Computed values

When the band of the rock of CH3 bonded to N (the 2nd highest in wavenumber of 3 such; 2 modes per cell) at the reacting site after the step O-Mo(NMe2)3* → O-MoH(NMe2)2* + MeN=CH2 (earlier: Mo(NMe2)4 binds at O-H and loses NMe2 as HNMe2) on hydroxylated α-cristobalite SiO₂(101) (single silanols, 4.9 OH/nm²) (1.6 nm² cell) is calculated with PBEsol (remark: such values missed their lab check in r2SCAN+rVV10; the product may have lower forms), the mean harmonic wavenumber weighted by IR intensity is 1083 cm-1.